Simulation summary

## K2NiC25NPF10 [P1]
r2SCAN+rVV10 results
crystal density: 2.19 g/cm3
decomposition energy ΔEd (compound minus competing phases): 93 meV/atom
cohesive energy: 6.34 eV/atom
electronic DOS g(EF): 0.10 per eV per atom

## Ni4AlPSe4 [P4/n]
r2SCAN+rVV10 results
crystal density: 5.37 g/cm3
decomposition energy ΔEd (compound minus competing phases): 218 meV/atom
cohesive energy: 4.13 eV/atom

## Hf2GeN4 [Pmma]
DFT-HSE06 results
crystal density: 9.48 g/cm3

## Si3N4 [Pmn21]
DFT-r2SCAN results
crystal density: 3.22 g/cm3
cohesive energy: 5.89 eV/atom
expt.: Si3N4 (α, P31c): cohesive energy 3993.2 kJ/mol, or 5.9124 eV per atom; Si3N4 (β, P63/m): density 3190 kg/m³ (theoretical pore-free density)

## Bi2Be3P4 [P-1]
r2SCAN+rVV10 results
crystal density: 5.30 g/cm3
decomposition energy ΔEd (compound minus competing phases): 72 meV/atom
cohesive energy: 3.66 eV/atom
electronic DOS g(EF): 0.04 per eV per atom

## HfNi2O5 [R-3m]
r2SCAN+U results
crystal density: 6.59 g/cm3
decomposition energy ΔEd (compound minus competing phases): 347 meV/atom

## SnNb2O7 [C2/c]
r2SCAN+rVV10 results
crystal density: 5.79 g/cm3
decomposition energy ΔEd (compound minus competing phases): 4 meV/atom
cohesive energy: 6.33 eV/atom

## GdZrO4 [P-1]
DFT-r2SCAN results
crystal density: 6.94 g/cm3
decomposition energy ΔEd (compound minus competing phases): 84 meV/atom
cohesive energy: 6.88 eV/atom

## Pb2TiO5 [Ima2]
DFT-r2SCAN results
crystal density: 8.21 g/cm3
decomposition energy ΔEd (compound minus competing phases): 24 meV/atom
cohesive energy: 4.99 eV/atom

## InZn3Cu3 [P-3m1]
DFT-r2SCAN results
crystal density: 8.36 g/cm3
decomposition energy ΔEd (compound minus competing phases): 31 meV/atom
cohesive energy: 2.72 eV/atom
electronic DOS g(EF): 0.23 per eV per atom

## Li5AsO [Pna21]
r2SCAN+rVV10 results
crystal density: 2.35 g/cm3
decomposition energy ΔEd (compound minus competing phases): 68 meV/atom
cohesive energy: 3.26 eV/atom

## Hf2NiGeTe5 [P-3m1]
r2SCAN+rVV10 results
crystal density: 7.54 g/cm3
decomposition energy ΔEd (compound minus competing phases): 74 meV/atom
cohesive energy: 4.53 eV/atom
electronic DOS g(EF): 0.20 per eV per atom

## Mo2Nb2SrK3O12 [C2/c]
DFT-r2SCAN results
crystal density: 5.13 g/cm3
decomposition energy ΔEd (compound minus competing phases): 7 meV/atom
cohesive energy: 5.75 eV/atom
electronic DOS g(EF): 0.05 per eV per atom

## Ba6AuScHf2Ti2O18 [Immm]
DFT-r2SCAN results
crystal density: 7.30 g/cm3
decomposition energy ΔEd (compound minus competing phases): 13 meV/atom
cohesive energy: 6.22 eV/atom

## Bi2YNa2Cs [Pmc21]
DFT-r2SCAN results
crystal density: 4.89 g/cm3
decomposition energy ΔEd (compound minus competing phases): 107 meV/atom
cohesive energy: 2.56 eV/atom

## Sn4C [Pmma]
DFT-r2SCAN results
crystal density: 6.31 g/cm3
decomposition energy ΔEd (compound minus competing phases): 359 meV/atom
cohesive energy: 3.77 eV/atom
electronic DOS g(EF): 0.44 per eV per atom